| formula | symmetry | case | functional | net spin magnetization integrated over the cell [μ_B] | highest spin moment of any atom [μ_B] |
|---|---|---|---|---|---|
| ordered Ba0.5Sr0.5Al2O4 | P-31m | neutral Al vacancy (VAl), periodic cell with 42 atoms | BEEF-vdW | 3 | 0.613 |